According to PET-MAD-S 1.6 (machine-learned potential), rhombohedral ordered Hf0.5Ti0.5Ge (R-3m) has an energy of formation of -0.59 eV/atom.

At the RPA@r²SCAN level, TaPt (P4/nmm) shows an energy of formation of -0.65 eV/atom.

At the AM05 level, Pb5STe4 (C2/m) (remark: doubtful: it includes the strain energy of another functional's geometry) shows an energy of formation of -0.38 eV/atom.

According to BEEF-vdW, orthorhombic Al2GaBSb4 (Pmm2) has an energy of formation of 0.07 eV/atom.

At the optPBE-vdW level, C11b Al2Fe shows an energy of formation of -0.37 eV/atom. In experiments on Al2Fe (P-1), the formation enthalpy is -81.59 kJ/mol (298 K).

According to TPSS, tetragonal La4Ca2Ge2ON (I4/mmm) (remark: doubtful: it includes the strain energy of another functional's geometry) has an energy of formation of -1.23 eV/atom.

At the r2SCAN meta-GGA level, tetragonal Ga2IrRu (P4/mmm) shows an energy of formation of -0.44 eV/atom.

At the r2SCAN meta-GGA level, cubic InHgSc2 (Fm-3m) shows an energy of formation of -0.52 eV/atom.

At the r2SCAN meta-GGA level, orthorhombic InMgNO (Pmc21) shows an energy of formation of -1.30 eV/atom.

At the GGA-PBEsol level, orthorhombic PdLu (Cmcm) shows an energy of formation of -0.90 eV/atom.

According to GGA-PBEsol, BaAlCuAs2 (I-4m2) has an energy of formation of -0.69 eV/atom.

At the DFT-LDA level, D03 Mn3Ga (Fm-3m) (remark: not the ground state; doubtful) shows an energy of formation of -0.02 eV/atom.